CdSO4·H2O (P21/c): calculated and measured properties

Density
- lab: 3.79 g/cm³ (monoclinic)
- calculated, r2SCAN+rVV10: 3.97 g/cm³
- calculated, r2SCAN: 3.84 g/cm³

Formation energy
- lab: -296.26 kcal/mol for CdSO4(H2O)1, or -1.4275 eV/atom (formation enthalpy, 298 K)
- lab: -1240 kJ/mol for CdSO4(H2O), or -1.428 eV/atom (formation enthalpy, monoclinic, 298 K)
- calculated, r2SCAN: -1.388 eV/atom
- calculated, r2SCAN+rVV10: -1.428 eV/atom